First-principles data

We ran PBEsol on randomly placed Zn atoms on Cu sites in Cu (Fm-3m) (25.0 per 100 lattice sites) and found that its root-mean-square displacement of the atoms from their lattice sites is 0.04 Å and its largest principal strain against the perfect crystal at equal volume (in any cell, uncertain by up to 2 points) is 0.5 %.
We ran PBEsol on randomly distributed Ti_Al substitutional defects in cubic ruthenium monoaluminide (Pm-3m) (defect-to-lattice-site ratio 11.8:100, corresponding to 24% of the aluminum positions) and found that its root-mean-square displacement of the atoms from their lattice sites is 0.03 Å and its largest principal strain against the perfect crystal at equal volume (in any cell, uncertain by up to 2 points) is 0.1 %.